Computed values

r²SCAN run on tetragonal ScMgZrZn (space group P4mm, tetragonal) finished: Zr local moment = 0.27 Bohr magnetons